DFT results

crystal, symmetry, functional, result
Zr3Fe2Co, "P4/mmm, No. 123", r²SCAN, "electrons per atom (filled shells, Zr 4d) 3.2; band centre from the Fermi level (filled shells, Zr 4d) -2.15 eV; electrons per atom (filled shells, Fe 3d) 6.9; band centre from the Fermi level (filled shells, Fe 3d) -1.62 eV; electrons per atom (filled shells, Co 3d) 7.8; band centre from the Fermi level (filled shells, Co 3d) -2.24 eV"
Tl2SrPaBr8, "P2/m, No. 10", r2SCAN+rVV10, "electrons per atom (filled shells, Tl 6s) 2.0; band centre from the valence band top (filled shells, Tl 6s) -4.66 eV; electrons per atom (filled shells, Tl 6p) 0.8; electrons per atom (filled shells, Pa 6d) 2.2; electrons per atom (filled shells, Pa 5f) 1.8; band centre from the valence band top (filled shells, Pa 5f) -1.26 eV"
NbMnFeGe, "F-43m, No. 216", r²SCAN, "electrons per atom (filled shells, Nb 4d) 4.5; band centre from the Fermi level (filled shells, Nb 4d) -2.73 eV; electrons per atom (filled shells, Mn 3d) 5.9; band centre from the Fermi level (filled shells, Mn 3d) -1.98 eV; electrons per atom (filled shells, Fe 3d) 6.9; band centre from the Fermi level (filled shells, Fe 3d) -2.31 eV"
TaCl4F, "I-4, No. 82", r2SCAN+rVV10, "electrons per atom (filled shells, Ta 5d) 2.6; band centre from the valence band top (filled shells, Ta 5d) -2.88 eV; electrons per atom (filled shells, Cl 3p) 5.3; band centre from the valence band top (filled shells, Cl 3p) -1.41 eV; electrons per atom (filled shells, F 2p) 5.5; band centre from the valence band top (filled shells, F 2p) -4.72 eV"
CsInO2, "I-42d, No. 122", r²SCAN, "electrons per atom (filled shells, Cs 5p) 5.9; band centre from the valence band top (filled shells, Cs 5p) -7.01 eV; electrons per atom (filled shells, In 5s) 0.6; band centre from the valence band top (filled shells, In 5s) -4.06 eV; electrons per atom (filled shells, In 5p) 0.9; band centre from the valence band top (filled shells, In 5p) -2.44 eV"
NiPd5Zn4, P4/mmm, r²SCAN, "electrons per atom (filled shells, Ni 3d) 8.8; band centre from the Fermi level (filled shells, Ni 3d) -1.73 eV; electrons per atom (filled shells, Pd 4d) 9.5; band centre from the Fermi level (filled shells, Pd 4d) -3.31 eV; electrons per atom (filled shells, Zn 3d) 10; band centre from the Fermi level (filled shells, Zn 3d) -7.48 eV"
Bi2MgHfO6, "P21/c, No. 14", r²SCAN, "electrons per atom (filled shells, Bi 6s) 1.8; band centre from the valence band top (filled shells, Bi 6s) -8.10 eV; electrons per atom (filled shells, Bi 6p) 1.3; band centre from the valence band top (filled shells, Bi 6p) -3.84 eV; electrons per atom (filled shells, Hf 5d) 1.7; band centre from the valence band top (filled shells, Hf 5d) -3.65 eV"
Fe3Pt13, "Amm2, No. 38", r²SCAN, "electrons per atom (filled shells, Fe 3d) 6.4; band centre from the Fermi level (filled shells, Fe 3d) -3.78 eV; electrons per atom (filled shells, Pt 5d) 9.0; band centre from the Fermi level (filled shells, Pt 5d) -3.50 eV"